PF3/α-cristobalite SiO2(101), single-silanol density 4.9 nm⁻² (molecular adsorption, coverage 0.61 nm⁻²) was studied in r2SCAN+rVV10, where its net Bader charge on the adsorbate equals -0.01 e and its vacuum level shift on adsorption equals -0.16 eV.